DFT results

crystal  symmetry  system  functional  r2SCAN T$_{c}$ for p-type doping of 0.05 holes per atom [K]  superconducting T$_{c}$ from an anisotropic r2SCAN calculation at a hole concentration of 0.05 per atom [K]  r2SCAN electron-phonon coupling constant λ at a doping of 0.05 holes per atom  Allen–Dynes log-average phonon frequency (0.05 holes/atom, r2SCAN) [meV]
Hg$_{2}$CdSe$_{2}$S  Imm2  carriers: holes, per-atom: 0.05  DFT (r2SCAN)  0.0  0.0  0.154  5.7
AgCdAlTe$_{3}$  Cm  carriers: holes, per-atom: 0.05  DFT (r2SCAN)  0.0  0.0  0.10  9.0